Calculated properties

When a (110)-oriented tetragonal AlCu₂Ta surface in P4mm (thickness t = 6.0 Å) is calculated with r²SCAN+SOC, the γ_surf is 2.11 J m⁻².